Simulation summary

Formula	Space group	Method	Result
monoclinic CrXeF₆	P2₁/c	r2SCAN+U+rVV10	dNN(Cr–F) 1.72 Å; dNN(Xe–F) 1.94 Å
FeIr	R-3m	r2SCAN meta-GGA	dNN(Fe–Ir) 2.63 Å
La5Ir2Sn2	Cmce	r2SCAN meta-GGA	dNN(La–Ir) 2.90 Å; dNN(La–Sn) 3.34 Å
monoclinic K₂BiScTe₄	P2/m	r2SCAN+rVV10	dNN(Sc–Te) 2.97 Å; dNN(Bi–Te) 3.12 Å; dNN(K–Te) 3.43 Å
rhombohedral TiV₃(PO₄)₆	R3	r2SCAN+U	dNN(P–O) 1.52 Å; dNN(V–O) 1.82 Å; dNN(Ti–O) 1.93 Å
MnRh3In2	P-3m1	r2SCAN meta-GGA	dNN(Rh–In) 2.69 Å; dNN(Mn–Rh) 2.73 Å
rhombohedral La₃Ni₇Ag₂	R3̄m	r2SCAN meta-GGA	minimum Ni–Ni interatomic distance 2.51 Å; dNN(Ni–Ag) 2.65 Å; dNN(La–Ni) 2.91 Å; dNN(La–Ag) 3.00 Å
monoclinic Ni₂RuRh	Cm	r2SCAN meta-GGA	dNN(Ni–Ru) 2.52 Å; minimum Ni–Ni interatomic distance 2.53 Å; dNN(Ni–Rh) 2.55 Å
monoclinic Ni₅Cu₂Zn₅	C2/m	r2SCAN meta-GGA	dNN(Ni–Zn) 2.50 Å; dNN(Ni–Cu) 2.51 Å
In2Ga3As3S3	Pmm2	r2SCAN+rVV10	dNN(Ga–S) 2.30 Å; dNN(In–S) 2.39 Å; dNN(Ga–As) 2.43 Å
Mn3AlTe6	Pm	r2SCAN+rVV10	dNN(Al–Te) 2.59 Å; dNN(Mn–Te) 2.72 Å
triclinic C₂₀H₂₄N₂O₆	P1̄	r2SCAN+rVV10	dNN(H–O) 1.03 Å; dNN(C–H) 1.08 Å; dNN(C–O) 1.22 Å; dNN(C–N) 1.33 Å; minimum C–C interatomic distance 1.39 Å
monoclinic BaEu₂F₈	C2/m	r2SCAN meta-GGA	dNN(Eu–F) 2.29 Å; dNN(Ba–F) 2.72 Å
rhombohedral YSc₃Pd₈Sn₄	R3̄m	r2SCAN meta-GGA	dNN(Sc–Pd) 2.68 Å; dNN(Pd–Sn) 2.77 Å; dNN(Y–Pd) 2.98 Å
tetragonal RuRh₅Pd₂	I4/mmm	r2SCAN meta-GGA	minimum Rh–Rh interatomic distance 2.65 Å; dNN(Ru–Rh) 2.65 Å; minimum Pd–Pd interatomic distance 2.70 Å
orthorhombic ThO₂	Pnma	r2SCAN meta-GGA	dNN(Th–O) 2.32 Å
Fr3Cu2Br7	I4/mmm	r2SCAN+rVV10	dNN(Cu–Br) 2.52 Å; dNN(Fr–Br) 3.65 Å
triclinic C₉H₁₀CeNO₁₂	P1̄	r2SCAN+rVV10	dNN(H–O) 0.97 Å; dNN(H–C) 1.08 Å; dNN(C–O) 1.23 Å; dNN(N–C) 1.33 Å; minimum C–C interatomic distance 1.39 Å; dNN(Ce–O) 2.45 Å
hexagonal Hf₂Fe₃Si	P6₃/mmc	r2SCAN meta-GGA	minimum Fe–Fe interatomic distance 2.42 Å; dNN(Fe–Si) 2.48 Å; dNN(Hf–Fe) 2.89 Å
trigonal CsBaBiCl₆	P3̄1c	r2SCAN+rVV10	dNN(Bi–Cl) 2.72 Å; dNN(Ba–Cl) 3.07 Å; dNN(Cs–Cl) 3.42 Å
orthorhombic Ba₂CuAs₃	Fmmm	r2SCAN+rVV10	dNN(Cu–As) 2.32 Å; dNN(Ba–As) 3.31 Å
orthorhombic Li₂NiH₅	Cmcm	r2SCAN meta-GGA	dNN(Ni–H) 1.49 Å; dNN(Li–H) 1.83 Å
tetragonal LaAu₂Ga₂	I4/mmm	r2SCAN meta-GGA	minimum Ga–Ga interatomic distance 2.48 Å; dNN(Au–Ga) 2.61 Å; dNN(La–Au) 3.40 Å
tetragonal Y₂PdAu₃Al₄	P4̄m2	r2SCAN meta-GGA	dNN(Au–Al) 2.48 Å; dNN(Pd–Al) 2.52 Å; dNN(Y–Au) 3.25 Å